First-principles data

Formula, Space group, Method, Remark, Formation energy [eV per atom]
CaAg₂GaS₄, I4̄2m, HSE06 hybrid DFT, doubtful: it includes the strain energy of another functional's geometry, -0.82